Calculated properties

When rhombohedral PbAl4Sb4S (R3m, No. 160) is calculated with GGA-PBEsol (remark: doubtful), the mean electronic relative permittivity is 11.70 and the long-wavelength refractive index (mean over directions) is 3.420.

We ran GGA-PBEsol on orthorhombic ordered Mg0.2Hg0.4Zn0.4S (Imm2, No. 44) (remark: doubtful) and found that its mean electronic relative permittivity is 7.284 and its long-wavelength refractive index (mean over directions) is 2.699.

When orthorhombic Cs2TeS2 (Cmc21, No. 36) is calculated with HLE16, the mean electronic relative permittivity is 3.335 and the long-wavelength refractive index (mean over directions) is 1.826.

When tetragonal Ga2Te5 (I4/m, No. 87) (uniaxial strain ε = +1.2% along [001]) is calculated with r²SCAN+D4, the mean electronic relative permittivity is 12.05 and the long-wavelength refractive index (mean over directions) is 3.471.